At the transition-state theory on optB88-vdW//r²SCAN+rVV10 level, the reaction O-H* + ZrCp(NMe2)3 → O-Zr(C5H5)(NMe2)2* + HNMe2 (ZrCp(NMe2)3 = (cyclopentadienyl)tris(dimethylamido)zirconium) at a full inhibitor layer of butanethiol (bound by BuSH + OH* → C4H9S* + H2O; 3.3 per nm²) on a-HfO2 slab with 6.7 surface OH per nm² (in-plane cell area 1.19 nm², pressure of the gas 10 Pa) (remark: not checked against measurements; a surface atom is drawn up, over an unknown barrier; from a constrained structure, not a true saddle; one patch of a glass that a learned potential made; with estimated vibrations) shows a log10 of the rate constant from the adsorbed state in s⁻¹ at 250 °C of -5.9.